{"formula": "*CNH2 → *CNH + *H over Mo(111)", "xc": "rev-vdW-DF2", "remark": "this method missed its lab check", "activation barrier from the adsorbed reactant [eV]": 0.90}
{"formula": "reaction CoCl* → Co* + Cl* on Si-terminated CoSi2(111) precovered with 16.1 Si per nm²", "case": "1.12 nm² cell", "xc": "optB88-vdW//rev-vdW-DF2", "remark": "the same calculation in rev-vdW-DF2 missed its lab check on clean surfaces' barriers", "activation barrier from the adsorbed reactant [eV]": 0.42, "reverse activation barrier from the separately adsorbed products [eV]": 0.34, "energy of the transition state less that on the clean surface, both relative to the gas [eV]": 0.24}
{"formula": "the reaction Al(CH3CH(CH2)CH3)(CH3O)* → Al(CH3CH(CH2)CH3)* + CH3O* on Al-terminated Al3Ta(110)", "xc": "RPBE//rev-vdW-DF2", "activation barrier from the adsorbed reactant [eV]": 0.84}
{"formula": "SiHCH3* fragmentation step giving CH3* + SiH* on an Ru(0001) slab", "xc": "rev-vdW-DF2", "remark": "this method missed its lab check; a bond is so stretched that an adsorbate may be little more than its pieces; the barrier may be far too high, as the path may not begin at the reactant's lowest pose", "activation barrier from the adsorbed reactant [eV]": 1.10}
{"formula": "CH3O* → CH3* + O* on the Sc/Si-terminated ScSi(010) surface (lattice constants c < a < b)", "xc": "RPBE//rev-vdW-DF2", "activation barrier from the adsorbed reactant [eV]": 1.65}
{"formula": "*CH2CCH → *CHCCH + *H over W(110)", "xc": "RPBE//rev-vdW-DF2", "activation barrier from the adsorbed reactant [eV]": 1.05}
{"formula": "the reaction CH3Cl* → CH3* + Cl* on Ir(111)", "xc": "rev-vdW-DF2", "remark": "this method missed its lab check; a stray imaginary mode, so a lower structure may lie near; the program warned about an electronic state", "activation barrier from the adsorbed reactant [eV]": 1.12, "energy of the transition state relative to the gas-phase reactant [eV]": 0.54}
{"formula": "the reaction O3* → O2* + O* on Rh(111) precovered with 6.0 Cl per nm²", "case": "1.01 nm² cell", "xc": "r²SCAN+rVV10//rev-vdW-DF2", "remark": "the same calculation in rev-vdW-DF2 missed its lab check on clean surfaces' barriers; an adsorbed state may be short-lived; it may split as it lands; the saddle has no imaginary mode on a rigid slab; the saddle is mainly another motion than the bond's breaking; the slab's lower magnetic state isn't used", "activation barrier from the adsorbed reactant [eV]": 0.12}
{"formula": "dissociation of adsorbed MoOBr2 into MoBr2* and O* on Si-terminated t-MoSi2(112) (tetragonal)", "xc": "optB88-vdW//rev-vdW-DF2", "remark": "the same calculation in rev-vdW-DF2 missed its lab check", "activation barrier from the adsorbed reactant [eV]": 0.30}
{"formula": "Mo(PF3)5(ads) → Mo(PF3)4(ads) + PF3(ads) on Mo3Si(110) with Si termination", "xc": "r²SCAN+rVV10//rev-vdW-DF2", "remark": "the same calculation in rev-vdW-DF2 missed its lab check; a ligand is bound by another atom than usual; the top lies below the separated reactants or products", "activation barrier from the adsorbed reactant [eV]": -0.01}
{"formula": "surface dissociation step C2H5* + * → C2H4* + H* on Al/Ni-terminated NiAl(110)", "xc": "RPBE//rev-vdW-DF2", "activation barrier from the adsorbed reactant [eV]": 0.94}
{"formula": "surface dissociation step HCO* + * → CH* + O* on Al/Rh-terminated RhAl(110)", "xc": "rev-vdW-DF2", "remark": "this method missed its lab check", "activation barrier from the adsorbed reactant [eV]": 1.07}
{"formula": "CH2CHC(a) → CHCHC(a) + H(a) step on the C49-TiSi2(021) slab terminated by Si (bulk cell with a < c < b)", "xc": "RPBE//rev-vdW-DF2", "activation barrier from the adsorbed reactant [eV]": 1.06}
{"formula": "dissociation of adsorbed SiBr2Cl into SiBrCl* and Br* on Si-terminated t-WSi2(112) (tetragonal)", "xc": "rev-vdW-DF2", "remark": "this method missed its lab check", "activation barrier from the adsorbed reactant [eV]": 0.10}
{"formula": "reaction Ni(CH2CHCH2)(Cp)* → Ni(cyclo[CCHCHCHCH])(CH2CHCH2)* + H* on Ni(111)", "xc": "optB88-vdW//rev-vdW-DF2", "remark": "the same calculation in rev-vdW-DF2 missed its lab check", "activation barrier from the adsorbed reactant [eV]": 0.53, "energy of the transition state relative to the gas-phase reactant [eV]": -0.50}
{"formula": "CCCCC* → CCC* + C2* on Co/Si-terminated CoSi(100)", "xc": "r²SCAN+rVV10//rev-vdW-DF2", "remark": "the same calculation in rev-vdW-DF2 missed its lab check; the slab's lower magnetic state isn't used", "activation barrier from the adsorbed reactant [eV]": 0.91}